Simulation summary

When an In atom (with a share of the trapped electrons; neighbours O at 2.10, 2.19, 2.19 and 2.20 Å; nearest metal In at 2.80 Å; 3.04 Å from the defect) at interstitial H (charge -1; as a hydroxyl; nearest metals Zn at 2.5 Å, In at 2.7 Å, Ga at 2.9 Å, In at 3.0 Å and In at 3.0 Å) in a-InGaZnO4 model prepared by cooling at 270 K/ps is calculated with r2SCAN meta-GGA (remark: a learned potential made the glass; it may ionize in a larger cell; metals trap two of the electrons, and in HSE06 such forms are almost never as stable as charge +1), the gain of s electrons in the atom's sphere (relative to the same atom without the defect) is 0.11.